stannite copper cobalt germanium sulfide, Al_Ge, 1 in 4; r2SCAN meta-GGA (remark: not the ground state); cell length a: 5.238 angstrom; unit cell dimension c: 10.56 angstrom; average distance from the impurity site to the 4 nearest atoms: 2.263 angstrom; relative change in volume per atom: -0.210 %
Fe5RhPt2 [I4/mmm], Ru substituting for Rh, 1 in 4; GGA-PBEsol; cell length a: 5.268 angstrom; unit cell dimension c: 7.295 angstrom; average distance from the impurity site to the 12 nearest atoms: 2.605 angstrom; relative change in volume per atom: -0.396 %
ZrTeS₄ [P2/m, no. 10]; HSE06+D3; cell length a: 5.970 angstrom; b lattice parameter: 3.707 angstrom; unit cell dimension c: 6.528 angstrom; volumetric mass density: 3.989 g/cc; average nearest-neighbour interatomic distance: 2.575 angstrom; cell angle beta (conventional cell): 90.48 degrees
FePtNi₂ [P4/mmm, no. 123], Pd_Ni, 1 in 16; GGA-PBEsol; cell length a: 3.646 angstrom; unit cell dimension c: 3.644 angstrom; average distance from the impurity site to the 12 nearest atoms: 2.621 angstrom; relative change in volume per atom: 1.208 %
Ti₅Se₄ [I4/m, no. 87], In_Ti (12-fold site), 1 in 15; r2SCAN meta-GGA; cell length a: 9.796 angstrom; unit cell dimension c: 3.439 angstrom; average distance from the impurity site to the 12 nearest atoms: 2.891 angstrom; relative change in volume per atom: 0.755 %
Ba₂TiS₃Se [Immm, no. 71]; r2SCAN meta-GGA; cell length a: 4.761 angstrom; b lattice parameter: 4.962 angstrom; unit cell dimension c: 15.79 angstrom; volumetric mass density: 4.429 g/cc; average nearest-neighbour interatomic distance: 2.638 angstrom; min. internuclear distance: 2.381 angstrom
L12 AuCu₃, Fe_Cu, 1 in 24; r2SCAN meta-GGA; cell length a: 3.741 angstrom; average distance from the impurity site to the 12 nearest atoms: 2.655 angstrom; relative change in volume per atom: 0.334 %
TiCo₂Al₂ [I4/mmm, no. 139], Pb_Al, 1 in 10; GGA-PBEsol; cell length a: 2.780 angstrom; unit cell dimension c: 17.30 angstrom; average distance from the impurity site to the 13 nearest atoms: 2.814 angstrom; relative change in volume per atom: 2.879 %